Within PBE, the magnesium zinc selenide MgZnSe₂ in R3̄m, No. 166 (under uniaxial strain of -1% in the [0001] direction) is found to have an energy relative to the unstrained structure of 0.707 meV per atom and a uniaxial tensile stress (negative in compression) of -1.057 GPa.
CsO in Immm (+2% biaxial strain in the (100) plane) was studied in PBEsol, where its static k value equals 7.8.
Within PBE0@PBE, the strontium calcium tin oxide SrCaSn₂O₆ in P4/mmm, No. 123 is found to have a computed minimum direct energy gap of 5.030 eV.
intermetallic MoCo₃ in P6̄m2, No. 187 was studied in r²SCAN, where its density of states within about 0.2 eV of the Fermi energy equals 0.991 states/eV per atom, its mean Fermi velocity ⟨vF⟩ equals 3.238 10⁵ m/s, its spin polarisation of the electronic states near the Fermi level equals -46.72 % and its largest on-site spin moment equals 1.893 μB.
tetragonal ZrOS (under uniaxial strain of +2% in the [110] direction) was studied in r²SCAN, where its conduction-band effective mass equals 0.43 m0.
the scandium indium gallium oxide Sc₂InGaO₆ in P3̄m1, No. 164 (under uniaxial strain of +3% in the [112̄0] direction) was studied in PBEsol, where its orientationally averaged effective hole mass (harmonic average) equals 0.662 m0.
Within PET-MAD-S 1.6 (machine-learned potential), InAlPBi in R3m is found to have an incompressibility of 51 GPa.
Within PBE, the lead bromide PbBr₂ in R3̄m, No. 166 (remark: doubtful) is found to have an orientationally averaged effective hole mass (harmonic average) of 0.963 m0.